Calculations on the reaction B2H6(g) → BH3* + BH3(g) (dissociative adsorption; one BH3 stays on the C atom) at the two atoms of one dimer (bare Si and bare C) on Si(001)-(2×1):H surface, apart from the reacting sites (in-plane supercell area 2.36 nm²) with ωB97M-V//r2SCAN+rVV10 with a CCSD(T) cluster correction (remark: not checked against measurements; other bonds change too) yield an energy change on going from the separated reactants to the separated products of -0.64 eV.
Calculations on a surface W atom (bonded to 10 W, and to S of the adsorbate; level with the adsorbate-free surface's top heavy atom; one of 3 alike) beside reacted H2S (split into S (on W) and 2 × H (on W)) on clean W(110) surface (adsorbed at a surface density of 0.88 × 10¹⁴ per cm²) with r2SCAN on r2SCAN+rVV10 geometries (remark: other products may be lower) yield a net Bader charge of the tungsten atom in the ground state of 0.18 e, a net Bader charge of the core-ionized tungsten atom, core-hole charge included of -0.40 e and a difference between the highest and lowest initial-state W 4f7/2 shifts of like atoms of 0.09 eV.
Calculations on gaseous CH2CHC(CH2)2 with ωB97M-V//ωB97X-D3(BJ) (remark: not checked against measurements) yield an adiabatic IP (cation undergoes rearrangement) of 7.81 eV.
With ωB97X-D3(BJ), we obtain for gaseous MoI4 a dipole moment μ of 0.00 D.
Calculations on CH3 adsorbed on hydroxylated m-ZrO2(-111), 4.5 bridging OH nm⁻² (associative (non-dissociative) adsorption at 0.75 nm⁻²) with rev-vdW-DF2//r2SCAN+rVV10 (remark: not checked against measurements) yield an adsorption energy E_ads (negative = exothermic) of -0.39 eV.
Calculations on a Zn atom (bonded to 4 O at 1.93 to 2.18 Å) in amorphous Ga-Zn oxide (Ga:Zn = 1:2) (defect-free, quenched sample 2) with r²SCAN (remark: such values missed their lab check; a learned potential made the glass) yield a C_Q(⁶⁷Zn) of 24.8 MHz and an asymmetry parameter of the nuclear quadrupole interaction of 0.39.
With r2SCAN + Boltzmann transport with a constant mean free path, we obtain for CsCl-type TiOs (r2SCAN-optimized geometry) (remark: this method missed its lab check) an ordinary Hall effect (OHE) coefficient at 295 K (weak field, negative for electrons) of 3.50 ×10⁻¹⁰ m³/C.
With scalar-relativistic r2SCAN, we obtain for an isolated pair of neutral Xe and Pb atoms (lowest electronic state found) a highest occupied molecular orbital (HOMO) energy at r = 2.6 Å of -3.78 eV, a highest occupied molecular orbital (HOMO) energy at r = 2.8 Å of -3.85 eV, a highest occupied molecular orbital (HOMO) energy at r = 3 Å of -3.91 eV and a highest occupied molecular orbital (HOMO) energy at r = 3.25 Å of -3.99 eV.
Calculations on NH3 on γ-phase TiAl(110) with Al termination (slab cell with a surface area of 1.37 nm²) with rev-vdW-DF2 yield a Φ at 5.8 adsorbates per nm² of 2.06 eV and a layer-averaged Bader charge of the adsorbates at a surface density of 5.8 nm⁻² of -0.19 e.
Calculations on an In atom (neighbours O at 2.06, 2.09, 2.14, 2.19, 2.34 and 2.45 Å; nearest metal Ga at 3.17 Å; 5.13 Å from the defect) at an O vacancy (charge +1; the missing O was bonded to 3 Ga; nearest metals Ga at 1.7 Å, Ga at 1.9 Å, Ga at 2.2 Å, Ga at 3.4 Å and Ga at 3.5 Å) in amorphous In-Ga oxide (In:Ga = 1:5) with LAK on r2SCAN geometries (remark: a learned potential made the glass; this form is never the stable one in HSE06) yield a local s spin magnetization inside the PAW sphere of 0.003 electrons, a p component of the local spin magnetization in the PAW sphere of 0.001 electrons and an atomic d spin population ρd within the PAW radius of 0.000 electrons.
Calculations on ScNi2Si2 in I4/mmm (monocrystalline with (111) top facet, current flow in the plane of that facet and normal to [1-10], zero surface specularity) with r2SCAN + a Boltzmann size-effect model (remark: not checked against measurements; its bulk resistivity comes from a calculation that missed its lab check) yield a resistivity at 295 K for a film thickness of 5 nm of 17.4 μΩ·cm, a resistivity at 295 K for a film thickness of 10 nm of 14.5 μΩ·cm and a resistivity at 295 K for a film thickness of 20 nm of 13.0 μΩ·cm.
Calculations on a Ga atom (bonded to 5 O; 3.63 Å from the defect) at an O vacancy holding one H (charge -1; as H on metal; the missing O was bonded to 1 In and 3 Zn; nearest metals In at 1.6 Å, In at 1.8 Å, Zn at 2.0 Å, Zn at 3.6 Å and In at 3.9 Å) in InGaZnO4 quenched into the amorphous state at 270 K ps⁻¹ with LAK on r2SCAN geometries (remark: such values missed their lab check; a learned potential made the glass; metals trap two of the electrons, and in HSE06 such forms are almost never as stable as charge +1; includes a lasting rearrangement of the glass) yield a nuclear quadrupole coupling constant C_Q of ⁷¹Ga of 16.3 MHz.
With HISS, we obtain for O-vacancy defect near the interface of an amorphous HfO2 film on amorphous In3GaZn2O8 (2.9 Å from interface 1 in a-In3GaZn2O8, coordinated by 2 Ga and 2 In, EF at the a-In3GaZn2O8 VBM, chemical potential referenced to O2 molecules) (remark: one site in one model; not checked against measurements) a ΔEf, charge state 0 of 3.95 eV.
Calculations on a N-for-O substitution paired with a La monovacancy in hexagonal lanthanum sesquioxide in P-3m1 (ground-state structure at each charge state q) with r²SCAN (remark: not checked against measurements) yield a (+/2+) thermodynamic transition level above the valence band edge of 1.59 eV, a pressure derivative of the (+2/+1) level position above the valence-band maximum of -28 meV/GPa and a pressure coefficient of the depth of the (+2/+1) charge transition level below the conduction band edge of 30 meV/GPa.
Calculations on rutile-structured TiO2 with Ti-site co-substitution of 2 In and 2 Sb per 8-f.u. supercell (most favorable arrangement found, cell and ions relaxed, space group C2/m, axes referred to ideal rutile, a ≤ b) with PBEsol on r2SCAN+rVV10 geometries (remark: not checked against measurements) yield an a-axis Born effective charge averaged over the Ti atoms of 5.03 e, a mean titanium dynamical effective charge along the b axis of 5.03 e, a site-averaged BEC of Ti along c of 7.40 e, an a-axis Born effective charge averaged over the In atoms of 3.88 e, a mean indium dynamical effective charge along the b axis of 3.88 e and a site-averaged BEC of In along c of 3.58 e.
Calculations on an O atom (bonded to 4 In; 2.73 Å from the defect) at interstitial H (charge -1; as a hydroxyl; nearest metals Ga at 2.6 Å, In at 2.6 Å, Ga at 2.6 Å, In at 2.7 Å and Ga at 3.1 Å) in non-crystalline In–Ga–Zn oxide with [In]:[Ga]:[Zn] = 2:2:1 with r²SCAN (remark: such values missed their lab check; a learned potential made the glass; it may ionize in a larger cell; metals trap two of the electrons, and in HSE06 such forms are almost never as stable as charge +1) yield a C_Q (e²qQ/h) of ¹⁷O of -2.27 MHz and an asymmetry parameter of the nuclear quadrupole interaction of 0.65.
With B2GP-PLYP-D3(BJ)//ωB97X-D3(BJ), we obtain for the gas-phase dissociation C2F5CN → C2F5 + CN (parent molecule: pentafluoropropionitrile) (remark: not checked against measurements) a dissociation energy at 0 K of 4.83 eV.
With HSE, we obtain for tetragonal tin monophosphide (r2SCAN-optimized geometry) a ballistic-limit conductance per cross-sectional area, current crossing the (001) plane of 0.215 ×10¹⁵ S/m², a ballistic-limit conductance per cross-sectional area, current crossing the (100) plane of 0.775 ×10¹⁵ S/m², a ballistic-limit conductance per cross-sectional area, current crossing the (110) plane of 0.673 ×10¹⁵ S/m², a ballistic-limit conductance per cross-sectional area, current crossing the (101) plane of 0.660 ×10¹⁵ S/m² and a ballistic-limit conductance per cross-sectional area, current crossing the (111) plane of 0.628 ×10¹⁵ S/m².
Calculations on a F-for-O substitution in rhombohedral lanthanum aluminium oxide (ground-state structure at each charge state q) with DD-r2SCAN (remark: rough, as the host's stress is far from linear; not checked against measurements) yield an algebraically smallest eigenvalue of Pij, the elastic dipole tensor, in the +1 charge state with EF at the valence-band edge (positive if the crystal expands) of 0.5 eV, a middle principal elastic dipole moment at charge +1, Fermi level at VBM (sign convention: positive expands the crystal) of 1.3 eV and a largest eigenvalue of the defect force-dipole tensor at charge +1, with the Fermi level at the valence band edge (positive when the defect expands the lattice) of 1.3 eV.
With r²SCAN, we obtain for a Zn-for-Ca substitution in fluorite calcium difluoride a QTAIM charge of the Zn atom with the defect in the 0 charge state of 1.53 e and a QTAIM charge of the Zn atom with the defect in the -2 charge state of 0.19 e.
Calculations on an O atom (bonded to 2 Ga and 1 Zn at 1.82 to 1.92 Å) in non-crystalline In–Ga–Zn oxide with [In]:[Ga]:[Zn] = 1:3:2 (pristine, quenched model 3) with r2SCAN with semicore states (remark: such values missed their lab check; a learned potential made the glass) yield a C_Q (e²qQ/h) of ¹⁷O of 4.90 MHz.
Calculations on Sr on Si's site in α-Si3N4 in P31c (on the 6c site with 4 N neighbours at a mean 1.74 Å) with HSE (remark: a charge may not be stable) yield a luminescence band width at room temperature for capture of an electron by the defect with charge -1 of 0.71 eV.
With HSE06+rVV10 on r2SCAN+rVV10 geometries, we obtain for single Cr atom on freestanding pristine monolayer 1T-ZrS2 (remark: the same calculation in r2SCAN+rVV10 missed its lab check; may not be converged) an energy at the top of the pass-through barrier, relative to the atom far from the sheet of 0.86 eV.
With RPBE//rev-vdW-DF2, we obtain for *CH3C(CH)OH → *CH3C(C)OH + *H over Rh(111) an ETS − EIS, with the adsorbed reactant as initial state of 0.03 eV.